1. reaction BC* → B* + C* on Al/Ir-terminated IrAl(110): optB88-vdW//rev-vdW-DF2 (remark: the same calculation in rev-vdW-DF2 missed its lab check) activation barrier from the adsorbed reactant 1.35 eV